| Formula | Space group | Method | Drude plasma frequency [eV] | Fermi velocity v_F (rms) [×10⁵ m/s] | Bulk resistivity × electron mean free path [×10⁻¹⁶ Ω m²] | Smallest intraband plasma frequency [eV] | Maximum Drude plasma frequency [eV] | ρλ product along the best axis [×10⁻¹⁶ Ω m²] |
|---|---|---|---|---|---|---|---|---|
| RhRuSi2 | Cm, No. 8 | r2SCAN | 4.09 | 5.35 | 16.5 | 2.73 | 4.88 | 11.5 |
| BiScS2 | P3m1 | r2SCAN+rVV10 | 4.27 | 10.6 | 28.8 | 0.34 | 5.22 | 19.3 |